Calculated properties

Formula & Symmetry & System & Theory & Remark & Highest zone-center phonon [cm-1] \\
\hline
GaPd & Pm$\bar{3}$m, cubic & - & PBEsol & without LO-TO splitting & 156 \\
YAsTe & P4/nmm & at 1.5 GPa & r2SCAN & without LO-TO splitting & 191 \\